Simulation summary

## monoclinic antimony sulfide in C2/m, #12, Cl(S) center, 4i site at (0.43, 0, 0.66), under the growth conditions most favorable for the defect
r²SCAN+rVV10 with HSE06 band edges results
remark: further charges may be stable
formation energy (charge +1, Fermi level at VBM): -0.44 eV

## orthorhombic zinc selenite in Pbca, #61, (010) surface, terminated by O over ZnO
r2SCAN meta-GGA results
occupied surface-state energy referenced to the valence band top: 0.20 eV
depth of empty surface states below the conduction band minimum: 0.30 eV
isotropic surface stress f (tensile positive): 1.8 N/m